{"formula": "NbHfCo4Si4", "sg": "Cmmm", "xc": "r2SCAN", "volume [Å^3/atom]": 12.9}
{"formula": "NiPt5GeSi5", "sg": "Pm", "xc": "r2SCAN", "volume [Å^3/atom]": 14.3}